Computed values

Compound & Space group & Theory & Bulk modulus B [GPa] & observed \\
\hline
Pt$_4$Cu$_3$ & No. 139 & MEAM (force field) & 195 & - \\
YNiZn$_3$ & No. 11 & PET-OMat-S (machine-learned potential) & 79 & - \\
Mg$_2$GeO$_4$ & No. 164 & r2SCAN & 120 & Mg2GeO4 (phase not stated): bulk modulus 179 GPa \\
Mo$_8$AlCdGe$_2$C$_4$ & No. 44 & PET-MAD-S 1.6 (machine-learned potential) & 160 & - \\